HSE gives an Au_i center in alpha-CaF2 (remark: a lower state may be missing; the guest may have taken a host atom's site; a further charge may be stable; this method missed its lab check) a lowest stable charge state of -1 e.
CCSD(T)//ωB97X-D3(BJ) gives gaseous Co(allyl)(CO)2 (name: (allyl)dicarbonylcobalt) (remark: not checked against measurements) a vertical first electron affinity of 0.07 eV.
r2SCAN with a full core hole gives an O atom (neighbours Ga at 1.91 Å (which has 4 O), Ga at 1.91 Å (4 O), In at 2.33 Å (5 O), In at 2.42 Å (6 O)) in low-density non-crystalline InGaZnO4 (mass density 5.24 g/cm³) (defect-free, quenched sample 5, 1 eV broadening, energy scale calibrated to ZnO's measured peak) (remark: such values missed their lab check; a learned potential made the glass) an O K-edge absorption onset at a cross section of 0.25 Mb of 532.50 eV, a center of mass of the O K-edge XAS spectrum between 528 and 548 eV of 538.38 eV, an E_peak (O K-edge XAS, peak 1 of 2) of 534.3 eV and an O K-edge absorption peak energy (2nd of 2 peaks) of 538.9 eV.
r²SCAN predicts that interstitial H in amorphous In-Zn oxide (In:Zn = 2:1) (168-atom sample no. 4, Fermi level at the conduction band minimum, against ½H2) (remark: a learned potential made the glass; the activation energy is too high, to judge by measurements) has an E_form,min + E_mig (long-range), charge +1 of -0.50 eV.
optB88-vdW//rev-vdW-DF2 predicts that the NH2NH adsorbate on the Rh(211) slab with a pre-existing adlayer of 1.7 Cp rings/nm² (1.78 nm² cell) (remark: the same calculation in rev-vdW-DF2 missed its lab check on clean surfaces; the search may have missed a lower arrangement of the layer) has a formation energy w.r.t. NH3(g) + H2(g) of 0.51 eV.
r2SCAN-D4/SMD//B3LYP-D4 predicts that the cleavage of the Si–Si bond in the Si cluster model SiH(SiH3)2-SiH3 by aqueous HF2⁻ (2 further explicit waters, etchant at 1 mol/L, associative path) (remark: this method missed its lab check; the change with temperature is unreliable) has a common logarithm of the transition-state theory (TST) rate per bond per second in 1 molar etchant at 80 °C of -4.4.
r²SCAN predicts that a Zn atom (with a share of the trapped electrons; neighbours O at 2.01, 2.05 and 2.09 Å; nearest metal In at 2.77 Å; 3.52 Å from the defect) at interstitial H (charge -1; as a hydroxyl; nearest metals Zn at 2.5 Å, In at 2.5 Å, Zn at 2.5 Å, Zn at 2.6 Å and In at 2.7 Å) in non-crystalline In–Ga–Zn oxide with [In]:[Ga]:[Zn] = 2:1:3 (remark: a learned potential made the glass; it may ionize in a larger cell; metals trap two of the electrons, and in HSE06 such forms are almost never as stable as charge +1) has a Δns in the atomic sphere relative to the same atom without the defect of 0.06.
RPBE//rev-vdW-DF2 gives the elementary step SiF3N(CH3)2* → N(CH3)2* + SiF3* on CoSi2(110) with mixed Co/Si termination (remark: a lower path, on which other bonds change too, may exist) a saddle-point energy with respect to the gaseous reactant of 1.33 eV.
HSE06 ΔSCF on r2SCAN geometries predicts that Ga on Mg's site next to interstitial H in MgO (Fm-3m) (charge 0, atom: Ga with 1 H at 1.46 Å and 3 O at 1.93 Å, part of the defect) (remark: such values missed their lab check, which had only other elements) has a ΔEB(Ga 2p) relative to Ga_Mg (q = +1) of -0.91 eV.
r2SCAN on HSE06 geometries gives Mg on Al's site next to interstitial H in wurtzite AlN (P63mc) (charge -1, spin 1/2, about Cs symmetry, nucleus: Mg with 4 N at 2.02 to 2.05 Å, part of the defect, 2.32 Å from the atom with the most spin) (remark: this charge is never the stable one) a CQ(²⁵Mg) of 2.41 MHz and a Voronoi atomic spin population ρ of -0.002 electrons.
LDA on r2SCAN+rVV10 geometries gives V_O at the 180° (010) domain wall in orthorhombic Pca2_1 HfO2 (with the tetragonal pattern kept and the polar layers in register, at -2% biaxial strain across the polar axis, charge +2, defect at (0.25, 0.75, 0.25) of the non-polar parent's cell, 3-fold O site, one defect per 52 Å² of wall) (remark: not checked against measurements; the two domains differ here, though by symmetry they shouldn't; the periodic cell distorts the wall's potential step; uncorrected for its images' field, which can attract the wall) an absolute domain-to-domain energy difference of the defect of 0.090 eV.
harmonic transition-state theory on optB88-vdW//rev-vdW-DF2 gives the reaction Ru(EtCp)2* → Ru(EtCp)* + (EtCp)* on Ru(0001) precovered with 3.8 CO per nm² (1.59 nm² cell) (remark: the same calculation in rev-vdW-DF2 missed its lab check on clean surfaces' barriers; the saddle is mainly another motion than the bond's breaking; may be too fast, as any rise to the separated fragments isn't counted) a log10(kf/s⁻¹) at 200 °C of -0.3, a log10(kf/s⁻¹) at 300 °C of 2.0 and a log10(kf/s⁻¹) at 400 °C of 3.5.
RPBE predicts that cubic PtAl2 (Fm-3m, cubic) (fluorite-type structure, in shear on (110) along [1-10], other stresses relaxed) (remark: past the peak, where the crystal may have given way; past the first instability in r2SCAN) has a shear component of the Cauchy stress at an imposed shear strain of 43.8% of 13.4 GPa.
r2SCAN ΔSCF on r2SCAN+rVV10 geometries predicts that an N atom (in C6H18HfN3; bonded to 2 C and Hf, and to Zn of the surface; one of 2 alike) of the adsorbed product of the step O-H* + Hf(NMe2)4 → O-Hf(NMe2)3* + HNMe2 on hydroxylated wz-ZnO(0001) (5.6 μ-OH nm⁻²) (coverage 0.92 per nm²) (remark: not checked against measurements; the slab has an unscreened polarization field; the product may have lower forms) has a shift of the nitrogen 1s binding energy from that of nitrogen bonded to 2 C and one Hf in tetrakis(dimethylamino)hafnium vapour of -1.80 eV and a nitrogen 1s chemical shift (initial-state part, relative to nitrogen bonded to 2 C and Hf in TDMAH vapour) of -0.65 eV.
r²SCAN gives a Ga atom (bonded to 5 O; to 4 O without the defect; 2.26 Å from the defect) at interstitial H (charge -1; as a hydroxyl; nearest metals Ga at 2.3 Å, Ga at 2.3 Å, Zn at 2.8 Å, Zn at 3.0 Å and In at 3.0 Å) in amorphous In-Ga-Zn oxide (In:Ga:Zn = 1:2:1) (remark: such values missed their lab check; a learned potential made the glass; metals trap two of the electrons, and in HSE06 such forms are almost never as stable as charge +1; includes a lasting rearrangement of the glass) a ⁷¹Ga QCC (C_Q) of -12.8 MHz and an electric-field-gradient (EFG) asymmetry η of 0.33.
r2SCAN on HSE06 geometries gives Pd on C's site in C (Fd-3m) (charge -2, spin 1, about C3v symmetry) a total spin population on the C atoms of 1.41 electrons and a total spin population on the Pd atoms of 0.59 electrons.
r2SCAN ΔSCF on r2SCAN+rVV10 geometries gives a C atom (bonded to 3 H and Si; one of 3 alike) of intact adsorbed SiMe3(NMe2) on bare Pt(111) slab (coverage 0.94 per nm²) (remark: its lab check passed, but had no case like this) a C 1s core-level binding energy relative to EF (calibrated against one experimental peak) of 283.60 eV.
HSE06 on r2SCAN geometries gives an added rhodium atom in amorphous silicon oxycarbide with 9% C and no H (charge +2, Fermi level at mid-gap, mean over cells' lowest sites) (remark: not checked against measurements; the glass is a bond-switching model) a solution energy relative to a free Rh atom of 0.56 eV.
ωB97X-D3(BJ) predicts that the product-side complex in the gas-phase protolytic ligand exchange Hf(CH3O)3I + HI → Hf(CH3O)2I2 + CH3OH (singlet) has a Hf–O distance (bond broken in the reaction) of 2.31 Å, a Mayer bond index of the Hf-O bond that the reaction cleaves of 0.33, a H–I distance (bond broken in the reaction) of 2.80 Å, a Mayer bond index of the H-I bond that the reaction cleaves of 0.04, a hafnium–iodine distance for the bond that the reaction forms of 2.77 Å and a MBO of the Hf–I bond that forms in the reaction of 0.84.
HSE06 ΔSCF on r2SCAN geometries predicts that a Zn atom (neighbours O at 1.94, 1.96, 1.99 and 2.01 Å; nearest metal Zn at 3.01 Å) in amorphous Ga-Zn oxide (Ga:Zn = 2:1) (defect-free, quenched sample 4) (remark: not checked against measurements; a learned potential made the glass) has a core-electron binding energy shift ΔCEBE of Zn 2p from the Zn mean in the defect-free film of -0.31 eV.
rev-vdW-DF2 predicts that the reaction SiH4* → SiH3* + H* on Si-terminated TaSi2(10-12) precovered with 7.9 CH3 per nm² (1.53 nm² cell) (remark: this method missed its lab check on clean surfaces' barriers; the layer has a lower arrangement that the search missed; the surface itself rearranges; the layer rearranges into a higher form than its reference, and a lower one may exist; any barrier to entering the layer is left out) has a saddle-point energy with respect to the gaseous reactant of -0.61 eV.
ωB97M-V//ωB97X-D3(BJ) predicts that the gas-phase insertion Mo((CH3)3CN)2Cl2 + SiF2 → Mo((CH3)3CN)2(SiClF2)Cl (remark: this method missed its lab check on transition metals' reaction enthalpies) has a ΔrH(298 K) of -148.1 kJ mol⁻¹, a reaction Gibbs free energy (T = 100 °C, p = 1 bar) of -81.0 kJ mol⁻¹, a reaction Gibbs free energy (T = 200 °C, p = 1 bar) of -62.3 kJ mol⁻¹, a reaction Gibbs free energy (T = 300 °C, p = 1 bar) of -43.7 kJ mol⁻¹ and a reaction Gibbs free energy (T = 400 °C, p = 1 bar) of -25.3 kJ mol⁻¹.
HSE predicts that Cl on O's site next to a vacancy of O in Cu2O (Pn-3m) (in its lowest form at each charge) (remark: not checked against measurements) has a variation in defect formation energy with Fermi level at the top of the valence band, charge state +1, isotropic volume change of -1.5% of 20 meV, a variation in defect formation energy with Fermi level at the top of the valence band, charge state +1, isotropic volume change of +1.5% of -30 meV, a change in defect formation energy at -2% biaxial strain in the (001) plane, most favorable orientation, charge state +1, Fermi level at the VBM of 49 meV, a change in defect formation energy at +2% biaxial strain in the (001) plane, most favorable orientation, charge state +1, Fermi level at the VBM of 76 meV, a ΔE_form (-1% strain, uniaxial stress ∥ [110], q = +1, EF at VBM, most stable orientation) of 19 meV and a ΔE_form (+1% strain, uniaxial stress ∥ [110], q = +1, EF at VBM, most stable orientation) of 12 meV.
RPBE on r2SCAN geometries predicts that the recoil ejection of F from the surface of Si0.5Ge0.5(100)-(2×1), with one H on each dimer atom, then modified (H replaced by F: 4.9 per nm²) (kick along the outward normal to the F atom, which has 1 F-Si bond to the surface and is outermost, 1.22 nm² cell at 0 K) (remark: not checked against measurements) has an energy cost of removing a neutral fluorine atom with all atomic positions fixed of 6.38 eV.